Computed values

[DFT (PBEsol)] PdMn7 in Fm-3m, -2% biaxial strain in the (001) plane (remark: doubtful): density of states within about 0.2 eV of the Fermi energy = 1.160 states/eV per atom, spin polarization around the Fermi energy = -0.42 %, largest atomic spin magnetic moment = 1.837 Bohr magnetons, energy relative to the unstrained structure = -23.25 meV per atom, direction-averaged in-plane stress σip (positive for tension) = -10.19 GPa